Computed values

Q: What does HISS give for a near-interfacial silicon vacancy in a SiO2/Si0.75Ge0.25 heterostructure ((110) orientation, Si0.75Ge0.25 strained in plane to match silicon) (at a depth of 6.5 Å in the Si0.75Ge0.25 from interface 2, with 2 Ge + 2 Si as nearest neighbors) (remark: one site in one model; the same calculation in HSE06 missed its lab check)?
A: The (+1/0) charge transition level above the VBM of Si0.75Ge0.25 is 0.00 eV and the (0/-1) charge transition level above the VBM of Si0.75Ge0.25 is 0.79 eV.